DFT-r2SCAN run on tetragonal Cu3Pt2Co3 (P4mm), -3% (001) biaxial strain, out-of-plane dimension fixed finished: density of states within about 0.2 eV of the Fermi level = 0.635 states/eV per atom, spin polarisation near the Fermi level = -57.09 %, largest spin moment on one atom = 1.995 μB
PBE+D3(BJ) run on alpha-MgCl2 (R-3m), +3% (0001) biaxial strain (remark: without LO-TO splitting) finished: highest zone-center phonon frequency = 320 cm-1
rSCAN run on monoclinic Zr2Hf4CS5 (Cm) (remark: doubtful: it includes the strain energy of another functional's geometry) finished: formation energy = -1.50 eV/atom
PET-MAD-S 1.6 (machine-learned potential) run on rhombohedral Zr4HfN5 (R-3m) finished: elastic constant C44 = 167.7 GPa, Poisson's ratio (Hill average) = 0.241, longitudinal speed of sound in a polycrystal = 6.755 km/s, transverse speed of sound in a polycrystal = 3.945 km/s, elastic Debye temperature = 567.9 K